Simulation summary

1. La2 Pt3 Rh1 Si4 in #115: r2SCAN nearest neighbours (Pt–Si) 2.45 Å, nearest neighbours (Rh–Si) 2.48 Å, nearest neighbours (La–Si) 3.24 Å
2. Ba1 Ir1 Sb2 in #166: r2SCAN+rVV10 nearest neighbours (Ir–Sb) 2.72 Å, nearest neighbours (Ba–Sb) 3.38 Å
3. Co1 Ga3 Zr4 in #25: r2SCAN nearest neighbours (Ga–Ga) 2.52 Å, nearest neighbours (Co–Ga) 2.55 Å, nearest neighbours (Zr–Co) 2.64 Å, nearest neighbours (Zr–Ga) 2.79 Å
4. sillenite-type Bi12CrO20: r2SCAN+U nearest neighbours (Cr–O) 1.78 Å, nearest neighbours (Bi–O) 2.08 Å
5. Al15 Pt6 Sc2 in #63: r2SCAN nearest neighbours (Pt–Al) 2.47 Å, nearest neighbours (Sc–Al) 3.00 Å
6. Ag4 Mg9 Y11 in #65: r2SCAN nearest neighbours (Y–Ag) 2.97 Å, nearest neighbours (Mg–Ag) 3.16 Å, nearest neighbours (Mg–Mg) 3.20 Å, nearest neighbours (Y–Mg) 3.27 Å
7. Ag3 Mg2 Sn1 in #10: r2SCAN nearest neighbours (Mg–Ag) 2.83 Å, nearest neighbours (Ag–Sn) 2.90 Å
8. (NH4)2Cu(PO3F)2·2H2O in #12: r2SCAN+U+rVV10 nearest neighbours (H–O) 0.98 Å, nearest neighbours (N–H) 1.02 Å, nearest neighbours (P–O) 1.51 Å, nearest neighbours (P–F) 1.59 Å, nearest neighbours (Cu–O) 1.98 Å
9. Mn1 Pu1 Rb1 Se3 in #11: r2SCAN+rVV10 nearest neighbours (Mn–Se) 2.47 Å, nearest neighbours (Pu–Se) 2.88 Å, nearest neighbours (Rb–Se) 3.44 Å
10. Al4 Co5 Hf1 in #123: r2SCAN nearest neighbours (Co–Al) 2.48 Å, nearest neighbours (Hf–Co) 2.66 Å
11. Na2 Pu1 Sb1 Se4 in #10: r2SCAN+rVV10 nearest neighbours (Sb–Se) 2.88 Å, nearest neighbours (Pu–Se) 2.91 Å, nearest neighbours (Na–Se) 2.99 Å
12. Ag2CuO2 in Immm: r2SCAN nearest neighbours (Cu–O) 1.95 Å, nearest neighbours (Ag–O) 2.24 Å